Computed values

Within r2SCAN meta-GGA, cleavage through a sheet of Co on Al sites in the (111) plane of Al [Fm-3m] (3.63 Co per nm² or 1 per 4 primitive cells of the plane, neutral cell, cut between atomic planes 2.30 Å apart) (remark: not checked against measurements) is found to have a change in the rigid work of separation per Co atom (from the pure crystal's) of 0.45 eV, a peak traction (in rigid separation) of 15.9 GPa and a relative change in the peak traction (from the pure crystal's) of 16.8 %.